Simulation summary

InP (F-43m, #216), As_P at the P core of the 90° Shockley partial dislocation, Burgers vector 1/6⟨112⟩, line along ⟨110⟩, glide plane (111), core structure: glide set, with the double-period reconstruction, one defect per 16.7 Å of line by HSE06 on r2SCAN geometries (remark: not checked against measurements) => most stable charge state at the dislocation core with the Fermi level at mid-gap 0.00 e, equilibrium charge state q in the bulk for EF = E_VBM + Eg/2 0.00 e
an extra Sn atom in hydrogenated amorphous carbon (a-C:H) with 36% H, Fermi level at mid-gap by r2SCAN+rVV10 on r2SCAN geometries (remark: not checked against measurements; the glass is a bond-switching model; no lower charge was tried) => lowest-energy charge state 0.00 e
an extra Rh atom in amorphous GeS2, Fermi level at mid-gap by PBEsol on r2SCAN geometries (remark: not checked against measurements; a learned potential made the glass; no lower charge was tried; the guest binds to a flaw of the glass in some cells) => lowest-energy charge state -1 e
K interstitial in a-ZnSnO3, Fermi energy at midgap by DD-PBE0 on r2SCAN geometries (remark: not checked against measurements; a learned potential made the glass) => lowest-energy charge state 1 e
Sn interstitial in hydrogenated amorphous silicon (a-Si:H, 10 at.% H), Fermi energy at midgap by PBEsol on r2SCAN geometries (remark: not checked against measurements; a learned potential made the glass; no lower charge was tried; this method may prefer other sites) => lowest-energy charge state 0.00 e
AsGa (F-43m, #216), Be_Ga at the As core of the perfect 60° dislocation, Burgers vector 1/2⟨110⟩, line along ⟨110⟩, glide plane (111), core structure: glide set, with a 5/7 ring and a single period, one defect per 16.0 Å of line by HSE06 on r2SCAN geometries (remark: not checked against measurements) => most stable charge state at the dislocation core with the Fermi level at mid-gap -1 e, equilibrium charge state q in the bulk for EF = E_VBM + Eg/2 -1 e
Ni interstitial in a-ZnSnO3, Fermi energy at midgap by DFT (r2SCAN) (remark: not checked against measurements; a learned potential made the glass) => lowest-energy charge state 2 e
Si (Fd-3m), Ag on Si's site at the Frank partial of interstitial type, Burgers vector 1/3⟨111⟩, line along ⟨110⟩, fault plane (111), core structure: 5/7 ring, with every atom fourfold, one defect per 15.4 Å of line by HSE06 on r2SCAN geometries (remark: not checked against measurements) => most stable charge state at the dislocation core with the Fermi level at mid-gap -1 e, equilibrium charge state q in the bulk for EF = E_VBM + Eg/2 0.00 e, charge transition level ε(+1/0) in the bulk, relative to the VBM 0.16 eV, charge transition level ε(0/-1) in the bulk, relative to the VBM 0.78 eV, charge transition level ε(-1/-2) in the bulk, relative to the VBM 1.13 eV
Y interstitial in a-In2O3, Fermi energy at midgap by HSE06 on r2SCAN geometries (remark: not checked against measurements; a learned potential made the glass) => lowest-energy charge state 3 e
an extra Ga atom in amorphous SiO2 of low density, Fermi level at mid-gap by PBEsol on r2SCAN geometries (remark: not checked against measurements; the glass is a bond-switching model) => lowest-energy charge state 1 e
an extra Pt atom in amorphous InGaZnO4, Fermi level at mid-gap by HSE06 on r2SCAN geometries (remark: not checked against measurements; a learned potential made the glass) => lowest-energy charge state 2 e
an extra Sc atom in amorphous Si2N2O, Fermi level at mid-gap by DD-PBE0 on r2SCAN geometries (remark: not checked against measurements; a learned potential made the glass; the guest binds to a flaw of the glass in some cells) => lowest-energy charge state 1 e
Co interstitial in a-TiSi2O6, Fermi energy at midgap by HSE06 on r2SCAN geometries (remark: not checked against measurements; a learned potential made the glass) => lowest-energy charge state 2 e